tetragonal Mn2IrGe [P4/mmm] / r2SCAN+SOC / DOS within ~0.2 eV of EF: 0.436 states/eV per atom / largest local magnetic moment (spin contribution): 3.634 μB / max. abs. orbital moment on a single atom: 0.027 μB
monoclinic Cd3Zn3S2Te4 [Cm], +1.5% biaxial (001) strain at constant perpendicular cell length / Stillinger-Weber (force field) (remark: without LO-TO splitting) / highest phonon wavenumber at q = 0 (without LO–TO splitting): 388 cm⁻¹
La3CuN [P4/mmm] / PET-OMat-S (machine-learned potential) / G_VRH: 27.55 GPa / E_VRH: 71.40 GPa / C11: 95.13 GPa / C12: 47.20 GPa / C13: 31.90 GPa / C33: 112.9 GPa
tetragonal BaGa4Zn3 [P4/mmm] / r2SCAN+SOC / DOS within ~0.2 eV of EF: 0.373 states/eV per atom
hexagonal MoRu2 [P6_3/mmc] / DFT (PBEsol) / DOS within ~0.2 eV of EF: 0.932 states/eV per atom / ħω_p (directional average): 6.902 eV / intraband plasma frequency ωp (E ∥ ab): 7.110 eV / intraband plasma energy for polarisation parallel to the c axis: 6.468 eV / ρ × λ (directional average): 5.912 10⁻¹⁶ Ω m² / basal-plane ρλ: 5.523 10⁻¹⁶ Ω m²
Pb2CaBiBr2Cl [P4/mmm] / HISS / C33: 69.19 GPa / C44: 9.75 GPa / polycrystalline Poisson's ratio ν (Hill average): 0.317 / longitudinal wave velocity of the polycrystalline aggregate: 2.963 km/s / shear sound speed (polycrystalline): 1.532 km/s / θD from elastic constants: 156.2 K
tetragonal YZn2Ga2 [I4/mmm], P = 4.5 GPa / r2SCAN meta-GGA / ΔV/V: -4.654 %
tetragonal Ta3Pd2 [I4/mmm], +2% biaxial (001) strain at constant perpendicular cell length / r2SCAN-L / DOS within ~0.2 eV of EF: 0.762 states/eV per atom / strain energy Es: 17.67 meV per atom / average in-plane stress (σxx + σyy)/2 (tensile > 0): 8.353 GPa
tetragonal TiNbPt6 [P4/mmm] / OFR2 / E_f: -0.72 eV/atom
orthorhombic La4Pt4Bi3Sb [Imm2] / r2SCAN meta-GGA / E_f: -1.13 eV/atom
tetragonal BaSnN2 [I-42d] / r2SCANh / calculated smallest direct gap: 2.639 eV
trigonal In2Ga4P3Sb3 [P3m1] / DFT (PBEsol) (remark: without LO-TO splitting) / highest phonon wavenumber at q = 0 (without LO–TO splitting): 348 cm⁻¹
cubic barium oxide [F-43m] / DFT (PBEsol) / bulk elastic modulus: 54 GPa [observed: BaO (Fm-3m): bulk modulus = 74.06 GPa (298 K, isothermal)]
Sr4ZnCdBi4 [Cm], +2.4% biaxial strain in the (001) plane / r2SCAN meta-GGA / unit cell dimension a: 18.48 Å / cell length b: 4.946 Å / c lattice constant: 7.759 Å / theoretical density: 6.388 g/cm³ / average nearest-neighbor distance: 3.125 Å / shortest Cd–neighbor distance in the first coordination shell: 2.979 Å
hexagonal Ti6SeO5 [P-62m], (10-10) in-plane biaxial strain of -1% / DFT (PBEsol) / lowest zone-centre optic mode frequency (negative when imaginary): 175.7 cm⁻¹
trigonal TaNb2Si3C6 [P3m1] / DFT (PBEsol) / volume per atom: 12.1 Å^3/atom